Calculated properties

We ran DD-r²SCANH with spin-orbit coupling on CuAu-ordered Ga0.5Al0.5As (space group P-4m2) and found that its excess of the least direct gap over the band gap by DD-r2SCANH is 0.09 eV.
We ran DD-r²SCANH with spin-orbit coupling on platinum(II) sulfide (space group P42/mmc) and found that its excess of the least direct gap over the band gap by DD-r2SCANH is 0.00 eV.
We ran DD-r²SCANH with spin-orbit coupling on Cd5OS4 (space group I-4) and found that its excess of the least direct gap over the band gap by DD-r2SCANH is 0.00 eV.
We ran DD-r²SCANH with spin-orbit coupling on Zn2NI (space group Pnma) and found that its excess of the least direct gap over the band gap by DD-r2SCANH is 0.06 eV.